Computed values

## w-AlN, iridium-on-aluminum substitution, charge -1, spin 3/2, about C3v symmetry, nucleus: Al with 4 N at 1.85 to 1.90 Å, 3.2 Å from the atom with the most spin, mean of 3 alike
HSE06 results
aluminum-27 nuclear quadrupole coupling eQV_zz/h: -2.91 MHz
quadrupolar asymmetry parameter ηQ: 0.42
spin density integrated over the atom's Voronoi cell: 0.011 electrons
Ns↑ − Ns↓ in the atom's PAW sphere: 0.001 electrons
p-orbital spin population in the atom's PAW sphere: 0.001 electrons
Nd↑ − Nd↓ in the atom's PAW sphere: 0.003 electrons